{"formula": "HAlO2", "case": "two-dimensional structure, -1.2% in-plane uniaxial strain perpendicular to the shortest lattice vector", "xc": "revPBE", "electron effective mass [electron masses]": 0.56}
{"formula": "Pb2BiVO6", "sg": "Pmm2, #25", "xc": "DFT (PBEsol)", "remark": "doubtful", "electron effective mass [electron masses]": 1.94}
{"formula": "LiBO2", "sg": "P21/c", "xc": "DFT (PBEsol)", "electron effective mass [electron masses]": 0.63}
{"formula": "Mg4As2Se", "sg": "P-6m2", "xc": "DFT (PBEsol)", "electron effective mass [electron masses]": 0.11}
{"formula": "Cd2Zn2SeSTe2", "sg": "P3m1, #156", "xc": "optB88-vdW+U", "electron effective mass [electron masses]": 0.09}
{"formula": "Ge2HfZrO6", "sg": "P4mm", "xc": "DFT (r2SCAN)", "electron effective mass [electron masses]": 0.52}
{"formula": "GeSiO4", "sg": "P321, #150", "case": "ε_biax = -1.6% in the (0001) plane", "xc": "DFT (PBE)", "electron effective mass [electron masses]": 0.56}
{"formula": "CuAu-ordered GaAlN2", "sg": "P-4m2, #115", "xc": "DFT-LDA", "electron effective mass [electron masses]": 0.26}
{"formula": "theta-aluminum oxide", "sg": "C2/m, #12", "case": "ε_biax = -0.8% in the (001) plane", "xc": "DFT (PBE)", "electron effective mass [electron masses]": 0.38}
{"formula": "SnGePCl", "case": "two-dimensional structure, under an in-plane biaxial strain of +1.5%", "xc": "rev-vdW-DF2", "remark": "doubtful", "electron effective mass [electron masses]": 0.24}
{"formula": "Al3InN4", "sg": "I4/mmm", "case": "-1.2% uniaxial strain along [001]", "xc": "DFT (PBEsol)", "electron effective mass [electron masses]": 0.33}
{"formula": "HfSnS4", "sg": "P-3m1", "case": "+0.8% uniaxial strain along [11-20]", "xc": "r2SCAN+D3(BJ)", "remark": "doubtful", "electron effective mass [electron masses]": 0.47}
{"formula": "AgGaSeTe", "sg": "Cc, #9", "case": "ε_biax = -2.4% in the (001) plane", "xc": "DFT (PBEsol)", "remark": "doubtful: the gap is so narrow that the bands may be inverted", "electron effective mass [electron masses]": 0.04}
{"formula": "WMoO4", "sg": "P-6m2, #187", "case": "ε_biax = -3% in the (0001) plane, all other strains zero", "xc": "optB88-vdW", "electron effective mass [electron masses]": 0.70}
{"formula": "TiSnS4", "sg": "Imma, #74", "xc": "LAK", "electron effective mass [electron masses]": 0.30}
{"formula": "Sr2CrN3", "sg": "P-1, #2", "case": "pressure: 3 GPa", "xc": "MS2", "electron effective mass [electron masses]": 1.09}